DFT results

PBEsol run on rhombohedral FeCo6 intermetallic (R-3m) finished: density of states N(E) averaged over approximately E_F ± 0.2 eV = 1.118 states/eV per atom, spin polarization P close to the Fermi level = -60.36 %, maximum site-projected spin moment = 2.254 μ_B
PBE run on NiCuIn (P3m1) finished: density of states N(E) averaged over approximately E_F ± 0.2 eV = 0.457 states/eV per atom
PBEsol run on WC-type niobium nitride(11-20) surface, 8.8 Å thin film finished: density of states N(E) averaged over approximately E_F ± 0.2 eV = 0.548 states/eV per atom
revPBE run on Te (tellurium), (0001)-oriented film, ~12 Å thick, outermost Te replaced by S (remark: doubtful) finished: density of states N(E) averaged over approximately E_F ± 0.2 eV = 0.098 states/eV per atom
LDA run on B2 AlRu finished: density of states N(E) averaged over approximately E_F ± 0.2 eV = 0.768 states/eV per atom, average Fermi velocity = 5.724 10⁵ m/s
r2SCAN run on AlCu (P-6m2) finished: density of states N(E) averaged over approximately E_F ± 0.2 eV = 0.217 states/eV per atom
PBE run on B1 scandium monosulfide(001) surface, 12.9 Å thin film finished: density of states N(E) averaged over approximately E_F ± 0.2 eV = 0.516 states/eV per atom
r2SCAN run on trigonal tantalum tungsten molybdenum phosphide TaWMoP3(11-20) surface (P3m1), 9.7 Å thin film finished: density of states N(E) averaged over approximately E_F ± 0.2 eV = 0.611 states/eV per atom
PBE run on hexagonal hafnium tungsten nitride HfWN2(11-20) surface (P-6m2), 4.4 Å thin film finished: density of states N(E) averaged over approximately E_F ± 0.2 eV = 0.764 states/eV per atom
PBE run on hexagonal Na6 Si1 Te1 (P-6m2) finished: density of states N(E) averaged over approximately E_F ± 0.2 eV = 0.230 states/eV per atom
LDA (VWN) run on orthorhombic tantalum molybdenum sulfide TaMoS4 (Pmmn), 2D sheet, 2-layer stack finished: density of states N(E) averaged over approximately E_F ± 0.2 eV = 0.452 states/eV per atom
PBE+D3(BJ) run on orthorhombic Br2 Cl1 Ni2 P1 (Pmm2) finished: density of states N(E) averaged over approximately E_F ± 0.2 eV = 0.366 states/eV per atom, spin polarization P close to the Fermi level = 0.47 %, maximum site-projected spin moment = 0.782 μ_B
PBEsol run on covellite copper monosulfide(0001) surface, 5.4 Å thin film finished: density of states N(E) averaged over approximately E_F ± 0.2 eV = 0.539 states/eV per atom
PBE run on rhombohedral TaCu intermetallic (R-3m) finished: density of states N(E) averaged over approximately E_F ± 0.2 eV = 0.767 states/eV per atom
PBEsol run on NiAs-type chromium antimonide(10-10) surface, 3.5 Å thin film finished: density of states N(E) averaged over approximately E_F ± 0.2 eV = 1.094 states/eV per atom, spin polarization P close to the Fermi level = 5.14 %, maximum site-projected spin moment = 3.450 μ_B
PBEsol run on D023 ZrAl3 (I4/mmm) finished: density of states N(E) averaged over approximately E_F ± 0.2 eV = 0.267 states/eV per atom